Simulation summary

4H-SiC (P63mc), Cl on C's site next to interstitial C, on the hexagonal site of C, net spin 0 μB at charge +1 and 1 μB at charge 0, in a metastable form at charge +1 | DD-r²SCAN (remark: it has rearranged away from the named sites; from an extrapolated curve; such barriers missed their lab check, and real ones can be far lower) | classical activation energy for electron capture at charge +1, from the CC diagram: 0.17 eV
ZB GaAs, Au_Ga, spin-polarized, total moment 2 μB at charge state 0 and 1 μB at charge state -1 | HISS (remark: the spin is unsure; from an extrapolated curve; such barriers missed their lab check, and real ones can be far lower) | classical activation energy for electron capture at charge 0, from the CC diagram: 2.01 eV | classical barrier to hole trapping by the defect in charge state -1, from configuration-coordinate curves: 0.25 eV